{"compound": "AcCuF6", "space_group": "R-3m", "system": "(11-20) surface, 7.1 Å film", "method": "HSE06 hybrid DFT", "surface energy [J/m²]": 0.30}
{"compound": "InAl3BAs5(11-20) surface", "space_group": "R3m", "system": "thickness t = 5.9 Å", "method": "DFT-LDA", "remark": "doubtful: it includes the strain energy of another functional's geometry", "surface energy [J/m²]": 0.64}
{"compound": "ScPt2Si(110) surface", "space_group": "Cmcm", "system": "thickness t = 3.4 Å", "method": "DFT (PBEsol)", "surface energy [J/m²]": 1.73}
{"compound": "NiTaO4(110) surface", "space_group": "I41md", "system": "thickness t = 9.3 Å", "method": "r2SCAN meta-GGA", "surface energy [J/m²]": 1.09}